Simulation summary

| Compound | Case | Theory | Al–F separation for the bond created by the reaction [Å] | Al–F Mayer BO (bond made in the reaction) |
|---|---|---|---|---|
| association complex formed by In(CH3)F2 and Al(CH3)3 in the gas phase before they exchange ligands to yield In(CH3)2F and Al(CH3)2F | spin multiplicity 1 | ωB97X-D3(BJ) | 3.99 | 0.00 |
| product complex of the gas-phase ligand exchange MoOF4 + Al(N(CH3)2)3 → MoO(N(CH3)2)F3 + Al(N(CH3)2)2F | spin multiplicity 1 | ωB97X-D3(BJ) | 1.68 | 1.09 |